Calculated properties

crystal  system  theory  remark  binding energy offset of the aluminum 2p3/2 photoemission peak from the substrate's own peak [eV]
clean surface of Al2O3 in the amorphous phase  surface Al atom (bonded to 5 O; 2.5 Å below the adsorbate-free surface's top heavy atom) beside reacted InMe3 (split into C2H6In (on O) and CH3 (on Al)), adsorbed at an areal density of 0.90/nm²  HSE06 ΔSCF on r2SCAN+rVV10 geometries  its lab check passed, but had no case like this; one small patch, and a learned potential made the glass; other products may be lower  0.55